Calculated properties

## Mn<sub>4</sub>GeC<sub>2</sub>As (P-6m2, no. 187)
HSE results
remark: doubtful
E<sub>form</sub>: 0.23 eV per atom

## Nb<sub>2</sub>CuO<sub>6</sub> (C2/m, no. 12)
r²SCAN results
remark: not the ground state
E<sub>form</sub>: -2.37 eV per atom

## Nb8Te3 (R-3m)
rev-vdW-DF2 results
E<sub>form</sub>: 0.20 eV per atom

## Sn<sub>4</sub>AlLi<sub>3</sub>La<sub>2</sub> (P-4m2, no. 115)
r²SCAN results
E<sub>form</sub>: -0.65 eV per atom

## Pt<sub>2</sub>ZrS<sub>3</sub>Se<sub>3</sub> (P3m1, no. 156)
SevenNet-l3i5 (machine-learned potential) results
remark: doubtful: it includes the strain energy of another functional's geometry
E<sub>form</sub>: -0.69 eV per atom

## Cu<sub>5</sub>Ag (R32, no. 155)
OFR2 results
E<sub>form</sub>: 0.08 eV per atom

## HgRb<sub>2</sub>F<sub>6</sub> (Fm-3m, no. 225)
MS0 results
E<sub>form</sub>: -1.76 eV per atom

## Al<sub>2</sub>Cd<sub>2</sub>S<sub>2</sub>Se<sub>3</sub> (P-3m1, no. 164)
rev-vdW-DF2 results
E<sub>form</sub>: -0.79 eV per atom

## GaMnVC (P-6m2, no. 187)
rev-vdW-DF2 results
remark: doubtful: it includes the strain energy of another functional's geometry
E<sub>form</sub>: -0.36 eV per atom

## Al<sub>4</sub>Mo<sub>3</sub> (I4/mmm, no. 139)
r2SCAN+rVV10 results
E<sub>form</sub>: -0.19 eV per atom

## alpha-PbO (P4/nmm, no. 129)
HSE results
remark: doubtful: it includes the strain energy of another functional's geometry
E<sub>form</sub>: -1.09 eV per atom
experiment: formation enthalpy = -219.2 kJ/mol (litharge, tetragonal, B10 type, 298 K)

## GaAl2Te3 (C2/m)
LDA results
remark: doubtful: it includes the strain energy of another functional's geometry
E<sub>form</sub>: -0.32 eV per atom

## Hf<sub>3</sub>KO<sub>2</sub> (Immm, no. 71)
SevenNet-0 (machine-learned potential) results
remark: doubtful: it relaxed to a cell whose proportions differ from the given one's by over 8%
E<sub>form</sub>: -1.29 eV per atom

## Ag<sub>4</sub>Au<sub>5</sub>Sb (P3m1, no. 156)
r2SCAN+SOC results
remark: doubtful: it includes the strain energy of another functional's geometry
E<sub>form</sub>: 0.11 eV per atom

## Mn<sub>2</sub>TiSe<sub>6</sub> (P-3m1, no. 164)
rev-vdW-DF2 results
E<sub>form</sub>: -0.69 eV per atom

## SnCuNi<sub>2</sub> (P4/mmm, no. 123)
HSE results
remark: doubtful: it includes the strain energy of another functional's geometry
E<sub>form</sub>: -0.15 eV per atom

## RuSrTeO<sub>6</sub> (P-31c, no. 163)
GGA-PBEsol results
E<sub>form</sub>: -1.64 eV per atom

## CuFe<sub>4</sub>Hf<sub>5</sub> (P4/mmm, no. 123)
HSE results
E<sub>form</sub>: 0.07 eV per atom

## BiIn (P2/m, no. 10), P2/m order with 42% unlike pairs
SevenNet-l3i5 (machine-learned potential) results
remark: doubtful: it relaxed to a cell whose proportions differ from the given one's by over 8%
E<sub>form</sub>: 0.04 eV per atom

## MgAu5Ag2 (I4/mmm)
PET-MAD-S 1.6 (machine-learned potential) results
E<sub>form</sub>: -0.23 eV per atom

## IrSnSSe<sub>3</sub> (Pm, no. 6)
rev-vdW-DF2 results
E<sub>form</sub>: -0.34 eV per atom

## TlHgCsCl<sub>6</sub> (P312, no. 149)
GGA-PBEsol results
E<sub>form</sub>: -1.03 eV per atom

## CrMnP<sub>2</sub> (P6<sub>3</sub>/mmc, no. 194)
PET-OMat-S (machine-learned potential) results
E<sub>form</sub>: -0.51 eV per atom

## Ir<sub>3</sub>Ca<sub>2</sub>As<sub>4</sub> (P4mm, no. 99)
r²SCAN results
E<sub>form</sub>: -0.71 eV per atom